{"compound": "strontium-doped tetragonal HfO₂ (P42/nmc), 3.12% of cation sites, with O vacancies on 1.56% (compensating) plus 3.12% (uncompensated) of O sites", "system": "fully relaxed, single Hf₃₁SrO₆₁ SQS", "method": "PBEsol", "remark": "not checked against measurements; the tetragonal cell is distorted, and is tetragonal only on average", "calculated energy gap (counting any defect levels) [eV]": 0.96}
{"compound": "Hf₀.₅Zr₀.₅O₂:Sr (Pca2₁, 3.12% cation-site substitution, 1.56% of O sites vacant for charge balance)", "system": "film orientation (001), biaxial strain +1%, one Zr₁₆Hf₁₅SrO₆₃ SQS, switching path: uniform, via tetragonal", "method": "HSE06 on r2SCAN+rVV10 geometries", "calculated energy gap (at the transition state) [eV]": 5.38}
{"compound": "Ruddlesden-Popper-type Ca₄Hf₃O₁₀", "system": "P21/c phase, (001) film, biaxial strain of 0%", "method": "HSE06 on r2SCAN+rVV10 geometries", "remark": "not checked against measurements; the Ruddlesden-Popper cell can't hold tilts that may lower it", "calculated energy gap [eV]": 6.20}
{"compound": "Zn/Hf co-substituted GaN in the layered hexagonal phase, kept flat, with cation-site fractions of 16.7% and 16.7%, respectively", "system": "-2% biaxial strain relative to the wurtzite phase's (0001) plane, one Ga₃₂Zn₈Hf₈N₄₈ SQS cell", "method": "HSE06 on r2SCAN+rVV10 geometries", "remark": "this method missed its lab check", "calculated energy gap (counting any defect levels) [eV]": 2.54}
{"compound": "antiparallel bilayer of Sb2Te3 in AbCaB CbAcB stacking", "system": "bottom-up stacking notation, uppercase anions", "method": "rev-vdW-DF2", "remark": "not checked against measurements", "calculated energy gap [eV]": 0.44}
{"compound": "Zn/Ti co-substituted AlN in the layered hexagonal phase, kept flat, with cation-site fractions of 16.7% and 16.7%, respectively", "system": "-1% biaxial strain relative to the wurtzite phase's (0001) plane, one Al₃₂Zn₈Ti₈N₄₈ SQS cell", "method": "HSE06 on r2SCAN+rVV10 geometries", "remark": "this method missed its lab check", "calculated energy gap (counting any defect levels) [eV]": 1.64}
{"compound": "ZrO₂:Lu (Pca2₁, 6.25% cation-site substitution, 1.56% of O sites vacant for charge balance)", "system": "film orientation (001), biaxial strain +2%, one Zr₃₀Lu₂O₆₃ SQS, switching path: uniform, via tetragonal", "method": "HSE06 on r2SCAN+rVV10 geometries", "remark": "the tetragonal structure is no minimum here, so the path may pass by others", "calculated energy gap (at the transition state) [eV]": 5.24}
{"compound": "HfO₂:Sc (Pca2₁, 12.5% cation-site substitution, 3.12% of O sites vacant for charge balance)", "system": "uniform switching with polar-spacer interchange, (001) film, ε_biax = +2%, one quasirandom Hf₂₈Sc₄O₆₂ cell", "method": "HSE06 on r2SCAN+rVV10 geometries", "calculated energy gap (at the transition state) [eV]": 4.70}
{"compound": "antipolar orthorhombic (Pbca) ZrO2 with Sc on 9.38% of the cation sites and V on 9.38% of the cation sites", "system": "stress-free, one quasi-random Zr26Sc3V3O64 cell", "method": "HSE06 on r2SCAN+rVV10 geometries", "remark": "not checked against measurements", "calculated energy gap (counting any defect levels) [eV]": 3.18}
{"compound": "Sr,Ta:Hf₀.₅Zr₀.₅O₂, orthorhombic Pbcn, 6.25% Sr + 12.5% Ta on cation sites", "system": "fully relaxed, single Hf₁₃Zr₁₃Ta₄Sr₂O₆₄ SQS", "method": "HSE06 on r2SCAN+rVV10 geometries", "remark": "not checked against measurements", "calculated energy gap (counting any defect levels) [eV]": 5.34}
{"compound": "ZrO₂:In (Pca2₁, 6.25% cation-site substitution, 1.56% of O sites vacant for charge balance)", "system": "uniform switching with polar-spacer interchange, (001) film, ε_biax = -2%, one quasirandom Zr₃₀In₂O₆₃ cell", "method": "HSE06 on r2SCAN+rVV10 geometries", "calculated energy gap (at the transition state) [eV]": 5.17}
{"compound": "In/La co-substituted AlN in the layered hexagonal phase, kept flat, with cation-site fractions of 16.7% and 16.7%, respectively", "system": "fully relaxed, single Al₃₂In₈La₈N₄₈ SQS", "method": "HSE06 on r2SCAN+rVV10 geometries", "remark": "this method missed its lab check", "calculated energy gap (counting any defect levels) [eV]": 2.45}
{"compound": "wurtzite ZnO with Li on 25% of the cation sites and Ga on 25% of the cation sites", "system": "stress-free, one quasi-random Zn24Li12Ga12O48 cell, uniform polarization reversal through the layered hexagonal structure", "method": "HSE06 on r2SCAN+rVV10 geometries", "calculated energy gap (at the transition state) [eV]": 2.06}
{"compound": "bilayer of GaSe-type Ga2SSe (Se-Ga-Ga-S from the bottom) on GaSe in AbbA BaaB stacking", "system": "sites labeled bottom to top, uppercase for anions and lowercase for cations, strained to the same lattice parameter", "method": "LDA", "remark": "not checked against measurements", "calculated energy gap [eV]": 1.68}
{"compound": "Zn/Ti co-substituted AlN in the layered hexagonal phase, kept flat, with cation-site fractions of 8.33% and 8.33%, respectively", "system": "-1% biaxial strain relative to the wurtzite phase's (0001) plane, one Al₄₀Zn₄Ti₄N₄₈ SQS cell", "method": "r2SCAN+rVV10", "remark": "the same calculation in HSE06 missed its lab check", "calculated energy gap (counting any defect levels) [eV]": 1.46}
{"compound": "anatase-phase TiO₂/GeO₂ superlattice with (001) interfaces", "system": "alternating 2 and 1 cation layers, stress-free, space group C2/c", "method": "PBEsol", "remark": "not checked against measurements", "calculated energy gap [eV]": 2.36}
{"compound": "5-layer stack of H-MoTe2 in AbA BcB CaC BcB AbA stacking", "system": "bottom-up stacking notation, uppercase anions", "method": "HSE06 on r2SCAN+rVV10 geometries", "remark": "not checked against measurements", "calculated energy gap [eV]": 1.33}
{"compound": "wurtzite Al₀.₇₅Sc₀.₂₅N carrying Si on the cation sublattice at 4.17% site occupancy and C on the anion sublattice at 4.17% site occupancy", "system": "σ = 0, Al₃₄Sc₁₂Si₂C₂N₄₆ SQS (one configuration), lowest path found for P reversal of 48 f.u., no constraint on the path", "method": "HSE06 on r2SCAN+rVV10 geometries", "calculated energy gap (at the transition state) [eV]": 3.93}
{"compound": "magnesium- and hafnium-codoped wurtzite Al₀.₇₅Sc₀.₂₅N, with 4.17% and 4.17% of cation sites occupied, respectively", "system": "σ = 0, Al₃₂Sc₁₂Hf₂Mg₂N₄₈ SQS (one configuration), lowest path found for P reversal of 48 f.u., no constraint on the path", "method": "HSE06 on r2SCAN+rVV10 geometries", "calculated energy gap (at the transition state) [eV]": 4.12}
{"compound": "perovskite compound KTaO₃", "system": "(111) film at 0% biaxial strain, space group Pm-3m", "method": "LDA", "remark": "not checked against measurements", "calculated energy gap [eV]": 2.10}
{"compound": "Hf₀.₅Zr₀.₅O₂:Ca (Pca2₁, 6.25% cation-site substitution, 3.12% of O sites vacant for charge balance)", "system": "(001)-oriented film at +2% biaxial strain, single Hf₁₅Zr₁₅Ca₂O₆₂ special quasirandom structure, lowest unconstrained polarization-switching path found for 32 formula units", "method": "HSE06 on r2SCAN+rVV10 geometries", "calculated energy gap (at the transition state) [eV]": 5.10}
{"compound": "tetragonal (P42/nmc) HfO₂ co-doped with 6.25 at.% La and 6.25 at.% V (cation basis)", "system": "fully relaxed, single Hf₂₈La₂V₂O₆₄ SQS", "method": "HSE06", "remark": "not checked against measurements; the tetragonal cell is distorted, and is tetragonal only on average", "calculated energy gap (counting any defect levels) [eV]": 4.11}
{"compound": "bilayer of GaSe-type Ga2SSe (S-Ga-Ga-Se from the bottom) on GaS in AbbA CaaC stacking", "system": "sites labeled bottom to top, uppercase for anions and lowercase for cations, strained to the same lattice parameter", "method": "HSE06 on r2SCAN+rVV10 geometries", "remark": "not checked against measurements", "calculated energy gap [eV]": 2.80}
{"compound": "Be+Zr co-substituted rocksalt GaN (cation-site fractions: 25% Be, 25% Zr)", "system": "fully relaxed, single Ga₂₄Be₁₂Zr₁₂N₄₈ SQS", "method": "r2SCAN+rVV10", "remark": "the same calculation in HSE06 missed its lab check", "calculated energy gap (counting any defect levels) [eV]": 2.29}